DFT results

| crystal | space group | functional | remark | directionally averaged hole effective mass (harmonic mean) [mₑ] |
|---|---|---|---|---|
| K2O | P4_2/mnm | rev-vdW-DF2 | doubtful | 3.944 |